Simulation summary

amorphous In-Zn mixed oxide with a molar In-to-Zn ratio of 1:2, Zn atom (neighbours O at 1.92, 1.92 and 1.94 Å; nearest metal Zn at 2.86 Å; 2.52 Å from the defect) at an O vacancy (charge +2; the missing O was bonded to 1 In and 3 Zn; nearest metals Zn at 2.0 Å, Zn at 2.1 Å, Zn at 2.5 Å, In at 2.8 Å and In at 2.9 Å) / r2SCAN meta-GGA (remark: not checked against measurements; a learned potential made the glass; includes a lasting rearrangement of the glass; without the cell's charged background, about 0.2 eV higher per unit of positive charge; with the core hole its sign may differ) / initial-state Zn 1s binding-energy shift (relative to its element's mean in the defect-free film): 0.84 eV / initial-state Zn 1s binding-energy shift (relative to the same atom without the defect): 1.02 eV
amorphous SiO2 with 4.1 F/nm², ligand transfer F* + NbCl5 → Cl* + NbFCl4, which hands Cl to a top Si atom (originally bonded to 3 O and 1 F), A = 1.45 nm² per surface cell / rev-vdW-DF2//r2SCAN+rVV10 (remark: not checked against measurements; one patch of a glass that a learned potential made; the surface is metastable, as it has a lower form) / adsorption energy before reaction (negative if bound): -0.53 eV / reaction energy (from the separated reactants to the separated products): 0.30 eV / reaction energy (from the separated reactants to the adsorbed products, before desorption): 0.00 eV / desorption energy of the gaseous product: 0.31 eV
SiO2/4H-SiC(1-100) interface with one nearby Si atom replaced by C, depth 1.3 Å on the 4H-SiC side of interface 2, 3C+1O coordination / TASK (remark: one site in one model; shallow levels aren't counted) / stable charge across the gap of 4H-SiC: 0.00 e
In2O3 (Ia-3) with I on 2.08% of the O sites (9.5×10²⁰ cm⁻³), periodic array of neutral dopants, at the undoped r2SCAN lattice, no spin-orbit coupling / LAK on r2SCAN geometries (remark: not checked against measurements) / number of free electrons per dopant: 1
Si(100)-2×1 surface with one OH and one H per dimer and all OH groups aligned on one side of the row, reaction O-H* + O-Sn(NMe2)3* → (O)2Sn(NMe2)2* + HNMe2 (later ligand exchange; following O-H* + Sn(NMe2)4 → O-Sn(NMe2)3* + HNMe2; the grafted Sn is bonded to one O of the surface), lateral cell size 1.18 nm² / r2SCAN+rVV10 (remark: its k-points omit Γ, so the gap may be too wide; may be largely strain) / theoretical gap of the thin slab with its surface states (after the step, with any gaseous product gone): 1.49 eV
orthorhombic disilicon dinitride oxide (Si2N2O) (Cmc2_1), Ni_i migration, path: the lowest for long-range travel along one line, charge +1 / HSE06 hybrid DFT (remark: not checked against measurements) / migration barrier: 0.14 eV
hydroxylated monoclinic HfO2(-111), with 2.3 terminal OH and 2.3 bridging OH per nm², band of the antisymmetric deformation of CH3 bonded to In (4 modes per cell) at the reacting site after the step O-H* + InMe3 → O-InMe2* + CH4, 1.3 nm² cell / DFT (PBEsol) (remark: not checked against measurements; another conformer than in r2SCAN+rVV10; noisy force constants; the product may have lower forms) / infrared intensity (per cell, field normal to the surface): 2.3 km/mol
gaseous 1,4-C6H4F2, name: 1,4-difluorobenzene / G0W0@ωB97X-D3(BJ)//ωB97X-D3(BJ) / binding energy of occupied level 7 (counted from the highest, with levels of like energy grouped): 15.7 eV / binding energy of occupied level 8 (counted from the highest, with levels of like energy grouped): 16.0 eV / binding energy of occupied level 9 (counted from the highest, with levels of like energy grouped): 16.4 eV / binding energy of occupied level 10 (counted from the highest, with levels of like energy grouped): 16.5 eV / binding energy of occupied level 11 (counted from the highest, with levels of like energy grouped): 17.6 eV / binding energy of occupied level 12 (counted from the highest, with levels of like energy grouped): 18.4 eV
the reaction CHCOH* → CHCO* + H* on Al/Ru-terminated RuAl(110) / RPBE//rev-vdW-DF2 (remark: not checked against measurements) / reaction energy (each species adsorbed separately): -0.28 eV
thermal atomic layer deposition of Mo5Si3 from MoO2Cl2 followed by Si3H8 on the Si-terminated Mo5Si3(110) surface, doses: 10 Pa for 2 s then 100 Pa for 10 s, with 5 s purges / a mean-field microkinetic model on RPBE//rev-vdW-DF2 (worse than guessing on published processes) (remark: this model missed its lab check; some by-products' volatility is assumed; saturation is unsure, as dense layers rebuild the surface; no growth of Mo5Si3, with solid SiO2 favoured; that may be false, as this functional puts deposition too far uphill) / net Mo growth per cycle (100 °C): 0.00 atoms/nm² / net Si growth per cycle (100 °C): 0.00 atoms/nm² / net Mo growth per cycle (200 °C): 0.00 atoms/nm² / net Si growth per cycle (200 °C): 0.00 atoms/nm² / net Mo growth per cycle (300 °C): 0.00 atoms/nm² / net Si growth per cycle (300 °C): 0.00 atoms/nm²
β-gallium sesquioxide (C2/m), Sn-N pair (Sn_Ga–N_O), most stable geometry for each charge state / DD-r2SCAN (remark: the supercell may bias an open shell's anisotropy; not checked against measurements) / slope of the formation energy with tensile biaxial strain in the (001) plane (charge +1, Fermi level at the valence band top): -169 meV/% / slope of the formation energy with tensile strain under uniaxial stress along [100] (charge +1, Fermi level at the valence band top): -38 meV/%
Pd2Al3 (P-3m1), free-standing 0.21 nm thick (11-20) film, 1 atomic layer / PBEsol + non-self-consistent spin-orbit coupling on rescaled r2SCAN geometries / density of states at the Fermi level: 0.643 states/(eV atom)
C2H4* dissociation to 2 CH2* on Rh(100) / rev-vdW-DF2 / C-C distance in the transition state (breaking bond): 2.04 Å / magnitude of the transition state's imaginary frequency (rigid slab): 471 cm-1 / net Bader charge on the adsorbate in the transition state: -0.31 e / zero-point correction to the forward barrier: -0.10 eV
fluorinated α-phase Al2O3(0001) with 10.2 F per square nanometre, reaction Al(CH3CN)* + CH3CN(g) → Al(CH3CN)2* at a top Al atom (originally bonded to 3 F and 3 O), rebuilt surface geometry, in-plane cell area 1.37 nm² / RPBE//r2SCAN+rVV10 (remark: not checked against measurements; a state may be metastable; the surface has many rebuilt forms, and lower ones may exist) / reaction energy of the ligand's uptake: -0.19 eV
ferroelectric orthorhombic (Pca2_1) Hf0.5Zr0.5O2 with 3.12% uncompensated oxygen vacancies (per O site), (001) film, in-plane biaxial strain -2%, a single quasi-random Hf16Zr16O62 configuration / r2SCAN+rVV10 / mean Born effective charge of Hf: 5.29 e / mean Born effective charge of Zr: 5.13 e / mean Born effective charge of O: -2.69 e
thermal ALD cycle Ir(CH2CHCH2)(CO)3 / purge / (CH3)3CNH2 / purge for Ir on Ir(111), doses: 10 Pa for 2 s then 100 Pa for 10 s, with 5 s purges / a mean-field microkinetic model on r2SCAN+rVV10//rev-vdW-DF2 (worse than guessing on published processes) (remark: this model missed its lab check; the model has no sink for the precursor's carbon, so any that stays limits growth; unlimited, CVD-like growth from an endless supply of gas, with solid C favoured) / net Ir growth per cycle (300 °C): 2.1 atoms/nm² / net Ir growth per cycle (400 °C): 1.6 atoms/nm²
fluorinated monoclinic ZrO2(-111), with 18.0 F per nm², reaction Zr(OCH3)* + 3 F* → Zr vacancy + ZrF3(OCH3)(g) at a top Zr atom (originally bonded to 6 F; already out on the surface, 6.4 Å from its lattice site), in a rebuilt form of the surface, 1.33 nm² cell / ωB97M-V//r2SCAN+rVV10 (remark: not checked against measurements; includes a rearrangement of the surface; the surface has many rebuilt forms, and lower ones may exist; the surface is metastable, as it has a lower form) / desorption energy of the etch product: 2.87 eV
surface step Al(CH3)2Cl* + CuI* → Al(CH3)2ClI* + Cu* on the Al/Cu-terminated (101) surface of θ-CuAl2 / rev-vdW-DF2 (remark: this method missed its lab check; only an estimate, as no saddle converged; further bonds break past the saddle) / activation barrier from the separately adsorbed reactants: 0.49 eV
clean aluminum (111) surface, ordered monolayer of the phosphonic acid C8H19O3P (R-PO(OH)2 → RPO3* + H2, R = octyl), 4.84 molecules/nm², 1 per cell / r2SCAN+rVV10 on rev-vdW-DF2 geometries (remark: this kind of calculation missed its lab check; such changes were mostly too negative; a thicker slab binds a little more weakly; the molecules pull a cation off the surface, and may etch it) / change in work function on coating: -1.90 eV
gaseous ZnH(CF3), name: hydrido(trifluoromethyl)zinc / binary-encounter-Bethe (BEB) theory on G0W0 levels//ωB97X-D3(BJ) (remark: not checked against measurements) / total electron-impact ionization cross section at 100 eV: 8.41 Å² / total electron-impact ionization cross section at 200 eV: 7.85 Å² / total electron-impact ionization cross section at 500 eV: 5.40 Å² / total electron-impact ionization cross section at 1000 eV: 3.54 Å²
clean TiN(100), surface Ti atom (bonded to 5 N, and to W of the adsorbate; level with the adsorbate-free surface's top heavy atom) beside the adsorbed product of the step W(CO)6 → W(CO)5* + CO*, coverage 0.86 × 10¹⁴ cm⁻² / r2SCAN on r2SCAN+rVV10 geometries (remark: the program warned about the relaxation's electronic state; the product may have lower forms) / Bader charge of Ti (ground state): 1.83 e / Bader charge of Ti (with the core hole, counting its charge): 1.45 e
Hf0.5Zr0.5O2:Eu (12.5 cat%) in the monoclinic P21/c phase with compensating V_O on 3.12% of sites, zero pressure, one Hf14Zr14Eu4O62 SQS / r2SCAN+rVV10 / mean static permittivity (at fixed strain): 18.5 / lowest principal static permittivity (at fixed strain): 15.8 / middle principal static permittivity (at fixed strain): 19.1 / highest principal static permittivity (at fixed strain): 20.6
anatase titanium(IV) oxide (I4_1/amd), Ni atom occupying a Ti lattice site (Ni_Ti), total magnetic moment 2 μB for q = +2 and 1 μB for q = +1 / HISS (remark: the same atoms are lower as another defect; the host also self-traps holes; such barriers missed their lab check, and real ones can be far lower) / classical capture barrier from the configuration-coordinate curves (hole capture at charge +1): 0.01 eV / Marcus capture barrier (hole capture at charge +1): 0.01 eV
bcc Mo Σ5 (310)[001] symmetrical tilt grain boundary with Ca impurity, 1 solute atom per 0.78 nm² / r2SCAN meta-GGA (remark: not checked against measurements) / free-surface segregation energy from a substitutional site in bulk Mo (negative if bound) (solute at its most stable site on either fracture surface): -4.54 eV